{"compound": "ditantalum silicide (Ta₂Si)", "space_group": "No. 140", "system": "freestanding 0.29-nm-thick (110)-oriented thin film, 3 atomic layers thick, terminated on each side by Ta 0.75 Å above the next Si plane before relaxation, current in the [11̄1̄] direction at 300 K", "method": "r2SCAN", "remark": "not checked against measurements; the relaxation wasn't fully converged; magnetic here, unlike the bulk, perhaps spuriously; functionals differ widely on its moments", "Sharvin conductance per unit width [G₀/nm]": 3.50, "specific ballistic conductance Gb/A [×10¹⁵ S/m²]": 0.931, "(G_bal/A)/(G_bal/A)_bulk": 2.04, "relative conductivity σ/σ_bulk (constant-τ approximation, same τ for both)": 2.42, "majority-spin fraction of the ballistic conductance [%]": 30}